Simulation summary

1. Zr2WSi2 (space group P4/mbm): r2SCAN D_calc 8.24 g/cm³, ΔE vs. competing phases 27 meV per atom, cohesion energy 6.51 eV atom⁻¹, Fermi-level density of states 0.28 per eV per atom
2. In8AlAs9 (space group Cmc21): r2SCAN+rVV10 D_calc 5.45 g/cm³, ΔE vs. competing phases 10 meV per atom, cohesion energy 3.29 eV atom⁻¹
3. BeGa7Al7PbAs16 (space group C2): HSE06 D_calc 4.72 g/cm³
4. BaRhPdGe2 (space group F222): r2SCAN D_calc 7.42 g/cm³, ΔE vs. competing phases 52 meV per atom, cohesion energy 4.58 eV atom⁻¹, Fermi-level density of states 0.51 per eV per atom
5. zinc blende carborundum: r2SCAN D_calc 3.22 g/cm³, ΔE vs. competing phases -294 meV per atom, cohesion energy 6.44 eV atom⁻¹; vs lab value: density = 3.21 g/cm³ (β (3C), 293 K), cohesive energy = 6.34 eV per atom (β (cubic))
6. KLiNb2O4 (space group R-3m): r2SCAN D_calc 5.53 g/cm³, cohesion energy 5.77 eV atom⁻¹
7. CaZnS2 (space group Pna21): r2SCAN D_calc 3.32 g/cm³, ΔE vs. competing phases 142 meV per atom, cohesion energy 3.95 eV atom⁻¹
8. Pb2TiGeO6 (space group Fm-3m): r2SCAN D_calc 8.93 g/cm³, ΔE vs. competing phases 71 meV per atom, cohesion energy 5.15 eV atom⁻¹
9. Sr3SnSeS3 (space group R3m): r2SCAN D_calc 4.06 g/cm³, ΔE vs. competing phases 24 meV per atom, cohesion energy 4.44 eV atom⁻¹
10. Ru3PtAl4 (space group Pmmm): r2SCAN D_calc 9.37 g/cm³, ΔE vs. competing phases 23 meV per atom, cohesion energy 5.75 eV atom⁻¹, Fermi-level density of states 0.49 per eV per atom
11. Ba26ScO26N (space group I4mm): r2SCAN0 D_calc 6.01 g/cm³
12. Pr2CuGe6H3 (space group C2/m): r2SCAN D_calc 5.89 g/cm³, ΔE vs. competing phases 175 meV per atom, Fermi-level density of states 0.20 per eV per atom